First-principles data

Crystal; Symmetry; Method; Remark; Result
tetragonal La3 N4 Si1; No. 140; r²SCAN; -; "shear elastic modulus 67 GPa; Young modulus 173 GPa"
cubic Cu15 Si4 (111) surface; No. 220; r²SCAN; on the Cu side of (111), next to Cu; "r²SCAN barrier height ΔE‡ for dissociating adsorbed CH4 1.20 eV; kinetic barrier to dissociative adsorption of CH4 gas with the r2SCAN meta-GGA 1.04 eV; DFT-r2SCAN energy of side-by-side CH4 dissociation products 0.81 eV; CH4 dissociation TS energy (r2SCAN) 1.04 eV"
monoclinic Nb1 Po2; No. 12; r2SCAN+rVV10; -; "shear elastic modulus 22 GPa; Young modulus 56 GPa"
trigonal Cu1 I2 Na1; No. 156; DD-r2SCANH with spin-orbit coupling; -; DD-r²SCANH direct–fundamental gap difference E_g,dir − E_g 0.00 eV